Compound & Space group & Method & Mn²⁺ emission energy (r2SCAN+U) [eV] \\
\hline
dolomite calcium magnesium dicarbonate & - & r2SCAN+U, scaled to measurement & 1.82 \\
MgGeTeO6 & P-31c & r2SCAN+U, scaled to measurement & 2.07 \\